r2SCAN run on Rb2PdO2 in Immm, orthorhombic finished: lattice parameter along the a axis = 3.203 Å, lattice constant b = 6.210 Å, cell length c = 9.029 Å, D_calc = 5.720 g/cm^3, mean distance to the closest neighbouring atom = 2.400 Å
PBEsol run on Ba2SrMgZn2Se6 in C2/m, monoclinic finished: electron effective mass m* = 0.40 m0
r2SCAN run on PtPd2 in Cmcm, -3% uniaxial strain along [001] finished: lowest ω_opt(Γ) (< 0 if imaginary) = 92.91 cm^-1
PET-MAD-S 1.6 (machine-learned potential) run on In2GaAl3As6 in C222, orthorhombic finished: formation energy per atom = -0.5 eV per atom